formula  space group  functional  E<sub>form</sub> [eV atom⁻¹]
Sr<sub>2</sub>Ca<sub>2</sub>Dy<sub>2</sub>NiAl<sub>2</sub>O<sub>11</sub>  C2/m  DFT (r2SCAN)  -3.08